Relaxed structures from a DFT study of an adlayer of IrCp on Ir(100)

They can include metastable forms and reference structures, such as a clean host or a free molecule. Learned potentials proposed many of the starting structures, and made any amorphous part.

A slab (C15H15Ir83), relaxed in rev-vdW-DF2 with the first 48 atoms held:
113
Lattice="10.9144 0 0 0 10.9144 0 0 0 27.5" pbc="T T F"
Ir 0 0 6
Ir 2.729 0 6
Ir 5.457 0 6
Ir 8.186 0 6
Ir 0 2.729 6
Ir 2.729 2.729 6
Ir 5.457 2.729 6
Ir 8.186 2.729 6
Ir 0 5.457 6
Ir 2.729 5.457 6
Ir 5.457 5.457 6
Ir 8.186 5.457 6
Ir 0 8.186 6
Ir 2.729 8.186 6
Ir 5.457 8.186 6
Ir 8.186 8.186 6
Ir 1.364 1.364 7.929
Ir 4.093 1.364 7.929
Ir 6.822 1.364 7.929
Ir 9.55 1.364 7.929
Ir 1.364 4.093 7.929
Ir 4.093 4.093 7.929
Ir 6.822 4.093 7.929
Ir 9.55 4.093 7.929
Ir 1.364 6.822 7.929
Ir 4.093 6.822 7.929
Ir 6.822 6.822 7.929
Ir 9.55 6.822 7.929
Ir 1.364 9.55 7.929
Ir 4.093 9.55 7.929
Ir 6.822 9.55 7.929
Ir 9.55 9.55 7.929
Ir 0 0 9.859
Ir 2.729 0 9.859
Ir 5.457 0 9.859
Ir 8.186 0 9.859
Ir 0 2.729 9.859
Ir 2.729 2.729 9.859
Ir 5.457 2.729 9.859
Ir 8.186 2.729 9.859
Ir 0 5.457 9.859
Ir 2.729 5.457 9.859
Ir 5.457 5.457 9.859
Ir 8.186 5.457 9.859
Ir 0 8.186 9.859
Ir 2.729 8.186 9.859
Ir 5.457 8.186 9.859
Ir 8.186 8.186 9.859
Ir 1.384 1.364 11.801
Ir 4.094 1.364 11.813
Ir 6.802 1.367 11.804
Ir 9.55 1.355 11.836
Ir 1.353 4.107 11.811
Ir 4.093 4.091 11.828
Ir 6.833 4.106 11.814
Ir 9.55 4.091 11.812
Ir 1.376 6.826 11.794
Ir 4.092 6.822 11.823
Ir 6.808 6.823 11.793
Ir 9.551 6.814 11.832
Ir 1.351 9.548 11.817
Ir 6.83 9.549 11.812
Ir 9.55 9.546 11.813
Ir 4.092 9.558 11.83
Ir 2.721 5.46 13.634
Ir 5.464 5.459 13.635
Ir 2.723 8.186 13.634
Ir 5.461 8.186 13.632
Ir 2.72 0.002 13.689
Ir 5.467 0.003 13.69
Ir 0.022 2.719 13.659
Ir 2.717 2.734 13.677
Ir 5.469 2.732 13.681
Ir 8.168 2.724 13.665
Ir 0.005 5.457 13.695
Ir 8.181 5.453 13.695
Ir 0.013 8.179 13.675
Ir 8.165 8.171 13.66
Ir 0.005 10.905 13.695
Ir 8.178 10.911 13.689
Ir 4.076 1.377 15.447
Ir 9.58 4.071 15.45
Ir 9.509 9.514 15.454
H 10.409 1.604 16.714
H 8.684 7.04 16.689
H 7.812 2.266 16.96
C 10.034 2.578 17.018
C 9.034 8.018 17.004
H 0.363 7.779 17.067
H 7.122 9.191 17.108
H 1.766 1.227 17.218
C 8.649 2.931 17.15
H 3.165 3.568 17.197
H 0.985 3.829 17.218
C 10.402 8.411 17.2
C 8.205 9.175 17.202
C 3.801 0.249 17.328
C 2.846 1.327 17.27
C 4.972 2.255 17.335
C 3.578 2.566 17.271
H 5.774 2.987 17.309
C 10.817 3.759 17.254
H 3.572 10.1 17.326
H 6.053 0.285 17.384
C 5.114 0.832 17.368
C 8.571 4.326 17.454
C 9.911 4.839 17.526
C 10.42 9.806 17.509
C 9.064 10.282 17.516
H 7.657 4.901 17.589
H 0.397 10.396 17.704
H 8.745 0.375 17.757
H 10.198 5.852 17.783

A slab (C20H20Ir84), relaxed in rev-vdW-DF2 with the first 48 atoms held:
124
Lattice="10.9144 0 0 0 10.9144 0 0 0 27.5" pbc="T T F"
Ir 0 0 6
Ir 2.729 0 6
Ir 5.457 0 6
Ir 8.186 0 6
Ir 0 2.729 6
Ir 2.729 2.729 6
Ir 5.457 2.729 6
Ir 8.186 2.729 6
Ir 0 5.457 6
Ir 2.729 5.457 6
Ir 5.457 5.457 6
Ir 8.186 5.457 6
Ir 0 8.186 6
Ir 2.729 8.186 6
Ir 5.457 8.186 6
Ir 8.186 8.186 6
Ir 1.364 1.364 7.929
Ir 4.093 1.364 7.929
Ir 6.822 1.364 7.929
Ir 9.55 1.364 7.929
Ir 1.364 4.093 7.929
Ir 4.093 4.093 7.929
Ir 6.822 4.093 7.929
Ir 9.55 4.093 7.929
Ir 1.364 6.822 7.929
Ir 4.093 6.822 7.929
Ir 6.822 6.822 7.929
Ir 9.55 6.822 7.929
Ir 1.364 9.55 7.929
Ir 4.093 9.55 7.929
Ir 6.822 9.55 7.929
Ir 9.55 9.55 7.929
Ir 0 0 9.859
Ir 2.729 0 9.859
Ir 5.457 0 9.859
Ir 8.186 0 9.859
Ir 0 2.729 9.859
Ir 2.729 2.729 9.859
Ir 5.457 2.729 9.859
Ir 8.186 2.729 9.859
Ir 0 5.457 9.859
Ir 2.729 5.457 9.859
Ir 5.457 5.457 9.859
Ir 8.186 5.457 9.859
Ir 0 8.186 9.859
Ir 2.729 8.186 9.859
Ir 5.457 8.186 9.859
Ir 8.186 8.186 9.859
Ir 1.373 1.365 11.833
Ir 4.095 1.363 11.811
Ir 6.83 1.364 11.833
Ir 9.552 1.365 11.811
Ir 1.367 4.11 11.804
Ir 4.089 4.075 11.801
Ir 6.827 4.11 11.8
Ir 9.549 4.075 11.804
Ir 1.364 6.821 11.811
Ir 4.086 6.822 11.833
Ir 6.821 6.822 11.811
Ir 9.543 6.822 11.833
Ir 1.37 9.532 11.801
Ir 6.824 9.532 11.804
Ir 4.092 9.567 11.804
Ir 9.546 9.567 11.8
Ir 0.004 2.744 13.666
Ir 2.733 2.733 13.693
Ir 5.465 2.747 13.659
Ir 8.194 2.735 13.693
Ir 2.723 5.449 13.691
Ir 5.451 5.439 13.658
Ir 10.912 5.442 13.665
Ir 8.184 5.451 13.69
Ir 2.726 8.191 13.692
Ir 5.456 8.2 13.667
Ir 8.18 8.193 13.692
Ir 10.909 8.203 13.66
Ir 0.008 10.895 13.657
Ir 2.736 10.907 13.691
Ir 5.462 10.898 13.664
Ir 8.19 10.909 13.691
Ir 9.574 1.337 15.456
Ir 4.117 1.387 15.456
Ir 1.347 6.846 15.456
Ir 6.804 6.793 15.456
H 1.09 0.398 16.703
H 6.551 2.292 16.722
H 4.379 5.877 16.725
H 9.834 7.727 16.746
H 6.001 10.58 16.93
C 0.137 0.815 17.018
C 5.596 1.873 17.028
H 0.55 3.022 16.969
H 10.421 5.105 16.96
C 5.34 6.283 17.031
C 10.797 7.319 17.042
H 4.955 8.497 16.995
C 5.302 0.472 17.137
C 10.763 2.214 17.156
H 6.646 4.457 17.22
C 0.195 5.923 17.154
C 5.648 7.678 17.172
H 9.726 9.92 17.226
C 9.838 0.085 17.258
C 4.385 2.603 17.284
H 4.279 3.683 17.283
C 6.547 5.537 17.256
C 1.086 8.066 17.283
H 1.18 9.147 17.275
C 3.912 0.333 17.445
C 1.59 5.803 17.448
C 8.8 1.037 17.539
C 3.344 1.648 17.544
C 9.374 2.352 17.468
C 7.598 6.475 17.53
C 2.142 7.126 17.535
C 7.041 7.798 17.47
H 8.845 3.29 17.622
H 2.136 4.871 17.576
H 7.582 8.729 17.622
H 3.378 10.309 17.575
H 7.779 0.799 17.813
H 2.323 1.883 17.823
H 8.619 6.223 17.791
H 3.162 7.376 17.801

A slab (C20H20Ir84), relaxed in rev-vdW-DF2 with the first 48 atoms held:
124
Lattice="10.9144 0 0 0 10.9144 0 0 0 27.5" pbc="T T F"
Ir 0 0 6
Ir 2.729 0 6
Ir 5.457 0 6
Ir 8.186 0 6
Ir 0 2.729 6
Ir 2.729 2.729 6
Ir 5.457 2.729 6
Ir 8.186 2.729 6
Ir 0 5.457 6
Ir 2.729 5.457 6
Ir 5.457 5.457 6
Ir 8.186 5.457 6
Ir 0 8.186 6
Ir 2.729 8.186 6
Ir 5.457 8.186 6
Ir 8.186 8.186 6
Ir 1.364 1.364 7.929
Ir 4.093 1.364 7.929
Ir 6.822 1.364 7.929
Ir 9.55 1.364 7.929
Ir 1.364 4.093 7.929
Ir 4.093 4.093 7.929
Ir 6.822 4.093 7.929
Ir 9.55 4.093 7.929
Ir 1.364 6.822 7.929
Ir 4.093 6.822 7.929
Ir 6.822 6.822 7.929
Ir 9.55 6.822 7.929
Ir 1.364 9.55 7.929
Ir 4.093 9.55 7.929
Ir 6.822 9.55 7.929
Ir 9.55 9.55 7.929
Ir 0 0 9.859
Ir 2.729 0 9.859
Ir 5.457 0 9.859
Ir 8.186 0 9.859
Ir 0 2.729 9.859
Ir 2.729 2.729 9.859
Ir 5.457 2.729 9.859
Ir 8.186 2.729 9.859
Ir 0 5.457 9.859
Ir 2.729 5.457 9.859
Ir 5.457 5.457 9.859
Ir 8.186 5.457 9.859
Ir 0 8.186 9.859
Ir 2.729 8.186 9.859
Ir 5.457 8.186 9.859
Ir 8.186 8.186 9.859
Ir 1.379 1.355 11.801
Ir 4.093 1.367 11.81
Ir 6.802 1.359 11.803
Ir 9.549 1.368 11.834
Ir 1.347 4.087 11.799
Ir 4.095 4.1 11.833
Ir 6.84 4.087 11.805
Ir 9.549 4.095 11.811
Ir 1.383 6.816 11.803
Ir 4.093 6.824 11.81
Ir 6.806 6.813 11.801
Ir 9.551 6.826 11.834
Ir 1.345 9.544 11.805
Ir 6.838 9.544 11.799
Ir 4.091 9.557 11.833
Ir 9.551 9.552 11.811
Ir 2.723 0.003 13.686
Ir 5.46 0.009 13.692
Ir 8.165 0.006 13.66
Ir 0.006 2.729 13.683
Ir 2.706 2.736 13.653
Ir 5.473 2.729 13.672
Ir 8.181 2.736 13.692
Ir 0.02 5.463 13.661
Ir 2.725 5.466 13.692
Ir 5.462 5.46 13.687
Ir 8.171 5.455 13.676
Ir 0.004 8.193 13.692
Ir 2.712 8.186 13.671
Ir 5.479 8.193 13.654
Ir 8.179 8.186 13.682
Ir 0.014 10.912 13.676
Ir 4.06 1.407 15.457
Ir 9.586 4.113 15.459
Ir 4.124 6.864 15.456
Ir 9.511 9.571 15.46
H 3.533 3.959 16.637
H 4.644 9.416 16.64
H 8.816 1.138 16.724
H 10.274 6.595 16.727
H 1.656 2.034 16.939
H 6.524 7.494 16.944
C 9.081 0.13 17.031
C 3.712 2.944 16.98
H 1.082 4.525 17.012
C 10.009 5.587 17.033
C 4.467 8.4 16.981
H 7.095 9.98 17.003
C 2.718 1.912 17.128
C 5.462 7.37 17.13
H 0.416 0.205 17.209
H 5.95 2.872 17.182
C 0.008 4.483 17.169
H 7.759 5.659 17.203
H 2.228 8.324 17.18
C 8.168 9.94 17.164
C 4.994 2.362 17.263
C 8.681 5.091 17.276
C 3.185 7.816 17.263
C 10.408 10.55 17.279
C 3.392 0.7 17.498
C 10.156 3.315 17.493
C 4.79 6.157 17.499
C 8.936 8.773 17.492
C 4.795 0.983 17.582
C 8.776 3.693 17.555
C 3.386 6.437 17.58
C 10.315 9.153 17.558
H 10.547 2.324 17.693
H 5.261 5.198 17.693
H 8.545 7.781 17.69
H 2.922 10.655 17.692
H 7.949 3.027 17.784
H 0.227 8.488 17.791
H 5.574 0.276 17.854
H 2.608 5.728 17.85

A slab (C20H20Ir84), relaxed in rev-vdW-DF2 with the first 48 atoms held:
124
Lattice="10.9144 0 0 0 10.9144 0 0 0 27.5" pbc="T T F"
Ir 0 0 6
Ir 2.729 0 6
Ir 5.457 0 6
Ir 8.186 0 6
Ir 0 2.729 6
Ir 2.729 2.729 6
Ir 5.457 2.729 6
Ir 8.186 2.729 6
Ir 0 5.457 6
Ir 2.729 5.457 6
Ir 5.457 5.457 6
Ir 8.186 5.457 6
Ir 0 8.186 6
Ir 2.729 8.186 6
Ir 5.457 8.186 6
Ir 8.186 8.186 6
Ir 1.364 1.364 7.929
Ir 4.093 1.364 7.929
Ir 6.822 1.364 7.929
Ir 9.55 1.364 7.929
Ir 1.364 4.093 7.929
Ir 4.093 4.093 7.929
Ir 6.822 4.093 7.929
Ir 9.55 4.093 7.929
Ir 1.364 6.822 7.929
Ir 4.093 6.822 7.929
Ir 6.822 6.822 7.929
Ir 9.55 6.822 7.929
Ir 1.364 9.55 7.929
Ir 4.093 9.55 7.929
Ir 6.822 9.55 7.929
Ir 9.55 9.55 7.929
Ir 0 0 9.859
Ir 2.729 0 9.859
Ir 5.457 0 9.859
Ir 8.186 0 9.859
Ir 0 2.729 9.859
Ir 2.729 2.729 9.859
Ir 5.457 2.729 9.859
Ir 8.186 2.729 9.859
Ir 0 5.457 9.859
Ir 2.729 5.457 9.859
Ir 5.457 5.457 9.859
Ir 8.186 5.457 9.859
Ir 0 8.186 9.859
Ir 2.729 8.186 9.859
Ir 5.457 8.186 9.859
Ir 8.186 8.186 9.859
Ir 1.364 1.368 11.81
Ir 4.074 1.357 11.802
Ir 6.821 1.366 11.833
Ir 9.566 1.354 11.801
Ir 1.366 4.101 11.833
Ir 4.112 4.087 11.805
Ir 6.82 4.094 11.811
Ir 9.533 4.087 11.799
Ir 1.364 6.825 11.81
Ir 4.077 6.812 11.801
Ir 6.822 6.824 11.833
Ir 9.569 6.815 11.803
Ir 4.11 9.544 11.799
Ir 9.531 9.544 11.806
Ir 1.362 9.559 11.834
Ir 6.823 9.551 11.811
Ir 2.733 0.01 13.692
Ir 5.439 0.004 13.663
Ir 10.911 0.006 13.691
Ir 2.747 2.731 13.667
Ir 5.452 2.733 13.69
Ir 8.193 2.727 13.68
Ir 10.892 2.737 13.654
Ir 2.733 5.463 13.69
Ir 5.444 5.454 13.678
Ir 8.204 5.462 13.663
Ir 10.91 5.468 13.692
Ir 2.751 8.194 13.653
Ir 5.45 8.184 13.68
Ir 8.191 8.191 13.69
Ir 10.896 8.188 13.668
Ir 8.199 10.911 13.678
Ir 1.335 1.411 15.457
Ir 6.858 4.101 15.458
Ir 1.395 6.868 15.456
Ir 6.784 9.558 15.458
H 0.674 3.958 16.614
H 2.04 9.415 16.618
H 6.059 1.087 16.779
H 7.579 6.545 16.781
C 0.942 2.964 16.965
H 3.184 3.07 17.043
H 9.274 4.445 17.02
H 3.776 7.377 17.033
C 1.786 8.417 16.967
H 4.365 9.9 17.015
C 6.339 0.077 17.063
H 9.877 1.905 17.056
C 7.3 5.534 17.064
H 10.458 8.501 17.069
H 8.59 0.17 17.242
C 0.04 1.864 17.18
C 2.277 2.49 17.194
C 8.2 4.416 17.174
H 5.048 5.626 17.239
C 2.701 7.326 17.169
C 0.457 7.929 17.207
C 5.439 9.873 17.171
C 5.966 5.049 17.297
C 7.672 10.506 17.298
C 0.823 0.714 17.537
C 2.204 1.106 17.543
C 7.418 3.251 17.471
C 6.043 3.644 17.544
C 1.933 6.167 17.53
C 6.221 8.708 17.47
C 7.596 9.102 17.545
H 7.799 2.251 17.643
C 0.549 6.544 17.55
H 5.84 7.708 17.643
H 3.05 0.468 17.781
H 5.206 2.985 17.756
H 2.332 5.186 17.771
H 10.627 5.895 17.796
H 8.433 8.443 17.76
H 0.437 10.646 17.789

A slab (C20H20Ir84), relaxed in rev-vdW-DF2 with the first 48 atoms held:
124
Lattice="10.9144 0 0 0 10.9144 0 0 0 27.5" pbc="T T F"
Ir 0 0 6
Ir 2.729 0 6
Ir 5.457 0 6
Ir 8.186 0 6
Ir 0 2.729 6
Ir 2.729 2.729 6
Ir 5.457 2.729 6
Ir 8.186 2.729 6
Ir 0 5.457 6
Ir 2.729 5.457 6
Ir 5.457 5.457 6
Ir 8.186 5.457 6
Ir 0 8.186 6
Ir 2.729 8.186 6
Ir 5.457 8.186 6
Ir 8.186 8.186 6
Ir 1.364 1.364 7.929
Ir 4.093 1.364 7.929
Ir 6.822 1.364 7.929
Ir 9.55 1.364 7.929
Ir 1.364 4.093 7.929
Ir 4.093 4.093 7.929
Ir 6.822 4.093 7.929
Ir 9.55 4.093 7.929
Ir 1.364 6.822 7.929
Ir 4.093 6.822 7.929
Ir 6.822 6.822 7.929
Ir 9.55 6.822 7.929
Ir 1.364 9.55 7.929
Ir 4.093 9.55 7.929
Ir 6.822 9.55 7.929
Ir 9.55 9.55 7.929
Ir 0 0 9.859
Ir 2.729 0 9.859
Ir 5.457 0 9.859
Ir 8.186 0 9.859
Ir 0 2.729 9.859
Ir 2.729 2.729 9.859
Ir 5.457 2.729 9.859
Ir 8.186 2.729 9.859
Ir 0 5.457 9.859
Ir 2.729 5.457 9.859
Ir 5.457 5.457 9.859
Ir 8.186 5.457 9.859
Ir 0 8.186 9.859
Ir 2.729 8.186 9.859
Ir 5.457 8.186 9.859
Ir 8.186 8.186 9.859
Ir 1.38 1.355 11.801
Ir 4.093 1.368 11.81
Ir 6.803 1.358 11.803
Ir 9.55 1.367 11.834
Ir 1.347 4.088 11.799
Ir 4.095 4.102 11.833
Ir 6.841 4.088 11.805
Ir 9.549 4.095 11.811
Ir 1.383 6.816 11.803
Ir 4.093 6.826 11.81
Ir 6.806 6.813 11.801
Ir 9.55 6.825 11.833
Ir 1.345 9.545 11.805
Ir 6.839 9.545 11.799
Ir 4.091 9.559 11.833
Ir 9.552 9.552 11.811
Ir 2.725 0.006 13.69
Ir 5.461 0.011 13.692
Ir 8.167 0.006 13.662
Ir 0.007 2.728 13.681
Ir 2.706 2.738 13.654
Ir 5.475 2.732 13.668
Ir 8.181 2.735 13.691
Ir 0.019 5.463 13.661
Ir 2.725 5.469 13.692
Ir 5.462 5.463 13.689
Ir 8.172 5.455 13.677
Ir 0.006 8.192 13.69
Ir 2.711 8.189 13.668
Ir 5.48 8.195 13.653
Ir 8.179 8.185 13.681
Ir 0.014 10.913 13.677
Ir 4.063 1.413 15.457
Ir 9.586 4.108 15.459
Ir 4.125 6.872 15.457
Ir 9.515 9.565 15.458
H 3.433 3.963 16.619
H 4.761 9.42 16.618
H 8.808 1.109 16.761
H 10.303 6.566 16.757
H 1.685 1.938 17.034
C 3.682 2.964 16.968
H 1.095 4.476 17
H 6.516 7.396 17.008
C 4.516 8.42 16.968
H 7.102 9.933 17.017
C 9.082 0.099 17.052
H 5.926 3.03 17.07
C 10.031 5.556 17.05
H 2.274 8.483 17.094
H 0.419 0.181 17.224
C 2.76 1.879 17.17
C 5.007 2.466 17.208
C 0.022 4.443 17.163
H 7.781 5.64 17.241
C 5.443 7.336 17.158
C 3.195 7.92 17.219
C 8.176 9.901 17.172
C 8.701 5.067 17.296
C 10.413 10.523 17.288
C 3.519 0.715 17.531
C 10.162 3.277 17.475
C 4.689 6.17 17.524
C 8.952 8.734 17.479
C 10.329 9.121 17.547
C 4.906 1.083 17.552
C 8.786 3.664 17.553
C 3.301 6.535 17.56
H 10.548 2.28 17.654
H 8.567 7.738 17.661
H 5.738 0.429 17.798
H 7.954 3.003 17.778
H 5.097 5.192 17.758
H 2.473 5.88 17.813
H 0.248 8.459 17.764
H 3.114 10.651 17.772

A slab (C25H25Ir85), relaxed in rev-vdW-DF2 with the first 48 atoms held:
135
Lattice="10.9144 0 0 0 10.9144 0 0 0 27.5" pbc="T T F"
Ir 0 0 6
Ir 2.729 0 6
Ir 5.457 0 6
Ir 8.186 0 6
Ir 0 2.729 6
Ir 2.729 2.729 6
Ir 5.457 2.729 6
Ir 8.186 2.729 6
Ir 0 5.457 6
Ir 2.729 5.457 6
Ir 5.457 5.457 6
Ir 8.186 5.457 6
Ir 0 8.186 6
Ir 2.729 8.186 6
Ir 5.457 8.186 6
Ir 8.186 8.186 6
Ir 1.364 1.364 7.929
Ir 4.093 1.364 7.929
Ir 6.822 1.364 7.929
Ir 9.55 1.364 7.929
Ir 1.364 4.093 7.929
Ir 4.093 4.093 7.929
Ir 6.822 4.093 7.929
Ir 9.55 4.093 7.929
Ir 1.364 6.822 7.929
Ir 4.093 6.822 7.929
Ir 6.822 6.822 7.929
Ir 9.55 6.822 7.929
Ir 1.364 9.55 7.929
Ir 4.093 9.55 7.929
Ir 6.822 9.55 7.929
Ir 9.55 9.55 7.929
Ir 0 0 9.859
Ir 2.729 0 9.859
Ir 5.457 0 9.859
Ir 8.186 0 9.859
Ir 0 2.729 9.859
Ir 2.729 2.729 9.859
Ir 5.457 2.729 9.859
Ir 8.186 2.729 9.859
Ir 0 5.457 9.859
Ir 2.729 5.457 9.859
Ir 5.457 5.457 9.859
Ir 8.186 5.457 9.859
Ir 0 8.186 9.859
Ir 2.729 8.186 9.859
Ir 5.457 8.186 9.859
Ir 8.186 8.186 9.859
Ir 1.353 1.37 11.81
Ir 4.088 1.379 11.793
Ir 6.835 1.369 11.829
Ir 9.579 1.364 11.828
Ir 1.351 4.09 11.845
Ir 4.101 4.093 11.794
Ir 6.823 4.093 11.8
Ir 9.539 4.091 11.807
Ir 1.351 6.812 11.816
Ir 4.072 6.813 11.799
Ir 6.823 6.829 11.809
Ir 9.571 6.82 11.815
Ir 1.366 9.54 11.822
Ir 6.827 9.549 11.795
Ir 4.117 9.552 11.785
Ir 9.545 9.551 11.815
Ir 5.429 2.719 13.646
Ir 5.433 5.476 13.616
Ir 2.759 10.895 13.604
Ir 0.02 0.008 13.706
Ir 2.732 2.733 13.666
Ir 8.137 2.685 13.745
Ir 2.731 5.47 13.678
Ir 8.153 5.498 13.747
Ir 0.005 8.19 13.692
Ir 2.747 8.183 13.669
Ir 5.441 8.195 13.671
Ir 8.189 8.183 13.664
Ir 5.452 10.898 13.672
Ir 8.19 10.907 13.668
Ir 0.024 2.692 13.794
Ir 10.896 5.461 13.754
Ir 9.475 4.047 15.423
Ir 1.573 1.279 15.508
Ir 1.423 6.86 15.499
Ir 6.811 9.537 15.455
Ir 6.798 4.141 15.555
H 3.945 4.048 16.09
H 4.294 1.122 16.206
H 5.178 6.416 16.297
H 2.858 9.786 16.286
C 4.872 4.215 16.636
C 3.342 1.018 16.723
H 9.315 1.232 16.703
C 5.53 5.492 16.752
C 2.568 10.719 16.761
H 10.913 3.227 16.854
H 9.247 10.179 16.855
H 10.011 5.958 16.996
H 7.137 0.951 17.138
H 1.381 4.45 17.092
H 8.363 7.667 17.146
C 8.226 9.897 17.091
C 1.307 5.521 17.223
C 0.108 6.32 17.179
C 7.099 10.787 17.224
C 5.665 3.239 17.327
C 7.752 8.557 17.257
C 2.601 2.027 17.428
C 9.922 3.266 17.37
C 0.478 7.682 17.393
H 10.702 8.519 17.39
C 1.355 0.09 17.476
C 9.389 1.913 17.545
H 5.433 2.191 17.456
C 6.738 5.285 17.488
C 2.404 6.404 17.482
C 6.345 8.614 17.504
C 5.941 9.982 17.487
H 2.925 3.04 17.636
H 3.438 6.113 17.615
C 1.892 7.73 17.586
H 5.686 7.775 17.693
H 0.545 10.316 17.688
H 4.933 10.341 17.663
C 6.815 3.896 17.831
H 7.472 6.03 17.768
H 2.48 8.607 17.824
C 1.403 1.439 17.915
H 7.608 3.435 18.405
H 0.669 1.927 18.546
C 9.945 3.841 18.725
C 9.107 1.702 18.871
H 10.319 4.822 19.003
H 8.696 0.796 19.315
C 9.47 2.897 19.604
H 9.38 3.023 20.683

A slab (C25H25Ir85), relaxed in rev-vdW-DF2 with the first 48 atoms held:
135
Lattice="10.9144 0 0 0 10.9144 0 0 0 27.5" pbc="T T F"
Ir 0 0 6
Ir 2.729 0 6
Ir 5.457 0 6
Ir 8.186 0 6
Ir 0 2.729 6
Ir 2.729 2.729 6
Ir 5.457 2.729 6
Ir 8.186 2.729 6
Ir 0 5.457 6
Ir 2.729 5.457 6
Ir 5.457 5.457 6
Ir 8.186 5.457 6
Ir 0 8.186 6
Ir 2.729 8.186 6
Ir 5.457 8.186 6
Ir 8.186 8.186 6
Ir 1.364 1.364 7.929
Ir 4.093 1.364 7.929
Ir 6.822 1.364 7.929
Ir 9.55 1.364 7.929
Ir 1.364 4.093 7.929
Ir 4.093 4.093 7.929
Ir 6.822 4.093 7.929
Ir 9.55 4.093 7.929
Ir 1.364 6.822 7.929
Ir 4.093 6.822 7.929
Ir 6.822 6.822 7.929
Ir 9.55 6.822 7.929
Ir 1.364 9.55 7.929
Ir 4.093 9.55 7.929
Ir 6.822 9.55 7.929
Ir 9.55 9.55 7.929
Ir 0 0 9.859
Ir 2.729 0 9.859
Ir 5.457 0 9.859
Ir 8.186 0 9.859
Ir 0 2.729 9.859
Ir 2.729 2.729 9.859
Ir 5.457 2.729 9.859
Ir 8.186 2.729 9.859
Ir 0 5.457 9.859
Ir 2.729 5.457 9.859
Ir 5.457 5.457 9.859
Ir 8.186 5.457 9.859
Ir 0 8.186 9.859
Ir 2.729 8.186 9.859
Ir 5.457 8.186 9.859
Ir 8.186 8.186 9.859
Ir 1.353 1.368 11.805
Ir 4.082 1.375 11.792
Ir 6.832 1.37 11.817
Ir 9.583 1.361 11.819
Ir 1.355 4.089 11.831
Ir 4.113 4.095 11.816
Ir 6.81 4.107 11.815
Ir 9.539 4.09 11.796
Ir 1.35 6.822 11.804
Ir 4.083 6.811 11.819
Ir 6.822 6.829 11.834
Ir 9.561 6.821 11.816
Ir 1.364 9.552 11.818
Ir 4.114 9.556 11.785
Ir 6.828 9.553 11.794
Ir 9.547 9.555 11.809
Ir 2.752 10.898 13.623
Ir 0.021 0.014 13.705
Ir 2.729 2.729 13.654
Ir 5.432 2.679 13.66
Ir 8.152 2.674 13.706
Ir 0 5.464 13.737
Ir 2.693 5.474 13.658
Ir 5.402 5.514 13.728
Ir 8.203 5.495 13.713
Ir 0 8.201 13.68
Ir 2.74 8.197 13.666
Ir 5.45 8.229 13.667
Ir 8.194 8.199 13.676
Ir 5.447 10.904 13.669
Ir 8.193 10.904 13.667
Ir 0.021 2.702 13.774
Ir 9.495 4.045 15.42
Ir 1.543 1.333 15.513
Ir 6.85 3.967 15.501
Ir 1.405 6.878 15.485
Ir 6.815 9.57 15.478
C 5.124 5.776 15.873
H 3.837 3.915 16.009
H 4.408 6.609 15.95
C 4.748 4.412 16.342
H 7.15 6.705 16.261
H 4.255 1.454 16.4
H 3.011 9.979 16.373
C 6.483 5.88 16.474
C 3.275 1.25 16.829
C 2.617 10.883 16.832
H 8.861 1.521 16.883
H 9.907 6.167 16.907
H 6.83 1.079 17.035
H 9.111 10.479 17.028
H 10.75 3.273 17.063
C 0.011 6.482 17.126
C 6.896 0.007 17.192
H 1.174 4.547 17.183
H 10.72 8.695 17.178
C 8.098 10.123 17.194
C 1.161 5.624 17.263
C 0.45 7.83 17.286
C 5.616 3.945 17.371
C 7.721 8.762 17.413
C 5.792 10.036 17.426
C 1.342 0.138 17.465
C 2.392 2.19 17.461
C 9.733 3.483 17.464
C 6.694 4.885 17.482
C 2.295 6.453 17.527
C 1.859 7.811 17.535
H 8.403 7.917 17.459
H 4.755 10.325 17.524
C 6.3 8.71 17.553
H 0.596 10.29 17.642
C 8.948 2.262 17.667
H 2.62 3.231 17.669
H 3.307 6.107 17.716
H 5.704 7.821 17.733
H 2.491 8.665 17.74
C 1.216 1.49 17.871
H 5.495 3.041 17.966
H 7.527 4.82 18.178
H 0.38 1.892 18.434
C 9.685 4.181 18.758
C 8.445 2.25 18.943
H 10.207 5.098 19.015
H 7.814 1.481 19.386
C 8.922 3.435 19.622
H 8.714 3.688 20.662
